At the HSE06 with spin–orbit coupling level, conduction-band electrons in Cu₂BeSiSe₄ in I4̄2m, No. 121 shows a maximum power factor per unit relaxation time (PF/τ) for Seebeck magnitudes ≥ 100 μV/K at 600 K of 19 ×10¹⁰ W/(m K² s).
According to r2SCAN+rVV10, SnP₂O₆F₂ in P3̄, No. 147 (calculated at 600 K) has a κ_lat of 2.4 W m⁻¹ K⁻¹, an isotopically pure lattice thermal conductivity of 2.4 W m⁻¹ K⁻¹, a lattice contribution to the thermal conductivity with 100 nm grains of 2.0 W m⁻¹ K⁻¹, a lattice heat diffusivity of 0.89 mm²/s, a volumetric specific heat at constant volume of 2.70 MJ/(m³ K) and an anharmonic phonon line width in % of frequency (heat-capacity-weighted average) of 5.4.